Computed values

CaRuGa$_5$ in #123 was studied in r²SCAN, where its cell volume per atom equals 18.2 Å^3/atom.

Within r²SCAN, SrCoIn$_6$ in #123 is found to have a cell volume per atom of 25.0 Å^3/atom.

Within r²SCAN, Cr2CoNi3 in P2/c is found to have a cell volume per atom of 11.3 Å^3/atom.

Within r²SCAN, TbP$_5$O$_{14}$ in #14 is found to have a cell volume per atom of 12.5 Å^3/atom.